{"formula": "Pb2IF3", "sg": "Cmcm, no. 63", "xc": "DFT (r2SCAN)", "total magnetic moment per atom [μB/atom]": 0.00}
{"formula": "KLi2Gd2As3", "sg": "P-6m2, no. 187", "xc": "DFT (r2SCAN)", "total magnetic moment per atom [μB/atom]": 1.75}